Computed values

We ran DFT (PBEsol) on TiNb5N6 in P-6m2 and found that its formation energy is -1.4 eV/atom. We ran MACE-MPA-0 (machine-learned potential) on GaCu₂ScO₄ in P2/m, no. 10 and found that its formation energy is -2.0 eV/atom. When AuNaTe in P6₃/mmc, no. 194 is calculated with TPSS (remark: doubtful: it includes the strain energy of another functional's geometry), the formation energy is -0.5 eV/atom. We ran DFT (PBE) on WSiC2 in P3m1 (remark: doubtful: it includes the strain energy of another functional's geometry) and found that its formation energy is 0.2 eV/atom. When Pb₆S₅Se in P6̄m2, no. 187 is calculated with LAK (remark: doubtful: it includes the strain energy of another functional's geometry), the formation energy is -0.7 eV/atom. When SnGe7Si4 in P3m1 is calculated with DFT (PBEsol), the formation energy is 0.1 eV/atom. When MoSeTe in Pm, no. 6 is calculated with revTPSS (remark: doubtful: it includes the strain energy of another functional's geometry), the formation energy is -0.5 eV/atom. We ran PET-OMat-S (machine-learned potential) on rock-salt ZnS in Fm-3m and found that its formation energy is -0.5 eV/atom. Measurements on ZnS (phase not stated) find a formation enthalpy of -205.98 kJ/mol (298.15 K). When SnPb₆AlZr₁₀ in P3̄1m, no. 162 is calculated with DFT (PBEsol), the formation energy is -0.4 eV/atom. When MoTaSe₃S in P3m1, no. 156 is calculated with PET-OMat-S (machine-learned potential) (remark: doubtful: it includes the strain energy of another functional's geometry), the formation energy is -0.7 eV/atom. When NiCo₅Ta₂Ti₂ in P4/mmm, no. 123 is calculated with DFT (PBE), the formation energy is -0.2 eV/atom. We ran DFT (PBEsol) on SrPbSn2Se6 in P4/mmm and found that its formation energy is -0.4 eV/atom. We ran SevenNet-l3i5 (machine-learned potential) on Ni₆PtMn in P4/mmm, no. 123 and found that its formation energy is -0.1 eV/atom. When Ni₂CoSi₆ in P3̄m1, no. 164 is calculated with AM05 (remark: doubtful: it includes the strain energy of another functional's geometry), the formation energy is -0.5 eV/atom. We ran DFT-LDA on VCrO₂S₂ in Cmmm, no. 65 (remark: doubtful: it includes the strain energy of another functional's geometry) and found that its formation energy is -1.6 eV/atom. When LiNO₂ in Imm2, no. 44 is calculated with PBEsol+D3, the formation energy is -1.1 eV/atom. When LiNO2 (phase not stated) is measured, the formation enthalpy is -89 kcal/mol (298 K).